Computed values

| crystal | case | method | remark | adsorption energy (negative if bound) [eV] |
|---|---|---|---|---|
| Ru(cod)(CO)3 adsorbed on Ru(0001) precovered with 7.5 NH per nm² | 1.59 nm² cell, cod: 1,5-cyclooctadiene | RPBE//rev-vdW-DF2 | the same calculation in rev-vdW-DF2 missed its lab check on clean surfaces; it may split as it lands; the layer has a lower arrangement that the search missed | 0.14 |
| MoO2Br2 adsorbed on B-precovered Mo(321) with 16.2 B atoms per nm² | supercell area of 1.11 nm² | rev-vdW-DF2 | this method missed its lab check on clean surfaces; it may split as it lands; the search may have missed a lower arrangement of the layer | -3.48 |